1. luzonite-type As4Ga3In: HSE06 complexity factor of the holes in HSE06 1.9, hole mass in HSE06, in the lightest direction 0.42 mₑ, hole mass in HSE06, in the heaviest direction 0.42 mₑ, least vertical distance from the holes' band to the next, near its edge, in HSE06 0.00 eV, assured complexity factor of the holes in HSE06 1.9, assured density-of-states mass of the holes in HSE06 0.65 mₑ
2. BMn2Re (Cmcm): r2SCAN largest atomic moment 2.56 μB, magnetisation 0.00 T, size of the spin polarisation at Fermi level 0.00 %, lead of parallel spins over the best other order -156 meV per magnetic atom
3. Li3Pu2Rh4 (I4/mmm): r2SCAN formation energy -0.34 eV/atom
4. Hf2InN (P6_3/mmc): r2SCAN, for its lowest face surface energy 1.52 J/m², work function 3.71 eV